r2SCAN with half a core hole predicts that an O atom (neighbours Ga at 1.87 Å (which has 4 O), Ga at 1.88 Å (5 O), Zn at 1.96 Å (3 O)) in amorphous Ga-Zn mixed oxide with a molar Ga-to-Zn ratio of 2:1 (pristine structure from quench run 4, 1 eV line broadening, absolute energy scale set by the measured peak of ZnO) (remark: such values missed their lab check; a learned potential made the glass) has an O K-edge XANES onset energy at σ = 0.25 Mb of 532.83 eV, a center of gravity of the O K-edge absorption from 528 to 548 eV of 539.04 eV, a photon energy of the 1st of 3 absorption maxima at the oxygen K edge of 535.2 eV, an energy position of oxygen K-edge XANES peak 2 of 3 of 538.1 eV and an O K-edge absorption peak energy (3rd of 3 peaks) of 544.0 eV.
DD-PBE0 on HSE06 geometries predicts that Zn replacing Ga neighboring S replacing O (ZnGa–SO) in β-gallium sesquioxide (C2/m) (charge 0, spin 1/2, on the Ga site with 4 O at a mean 1.84 Å and the O site with 3 Ga at a mean 1.91 Å, about Cs symmetry, nucleus: Ga with 5 O at 1.94 to 2.12 Å and 1 S at 2.32 Å, 2.32 Å from the atom with the most spin, mean of 2 alike) (remark: this charge is never the stable one) has a N↑ − N↓ in the atom's Voronoi cell of -0.002 electrons.
DD-r2SCAN gives a vacancy on the C sublattice neighboring S replacing C (VC–SC) in 4H-carborundum (ground-state structure at each charge state q) (remark: not checked against measurements) a lowest principal elastic dipole moment at charge +2 and EF = Ev (positive sign: defect expands the lattice) of 4.1 eV, a second-largest principal value of the elastic dipole tensor Pij at q = +2 with the Fermi level at the valence band edge (positive sign for expansion) of 6.4 eV and a largest eigenvalue of the defect force-dipole tensor at charge +2, with the Fermi level at the valence band edge (positive when the defect expands the lattice) of 24.1 eV.
r2SCAN on HSE06 geometries predicts that Ca on Zr's site next to Cl on O's site in monoclinic ZrO2 (P21/c) (charge 0, spin 1/2, on the O site with 3 Zr at a mean 2.09 Å, about C1 symmetry, nucleus: Zr with 6 O at 2.06 to 2.19 Å and 1 Cl at 2.48 Å, 4.42 Å from the atom with the most spin) (remark: this charge is never the stable one) has a CQ(⁹¹Zr) of -32.7 MHz and a N↑ − N↓ in the atom's Voronoi cell of 0.002 electrons.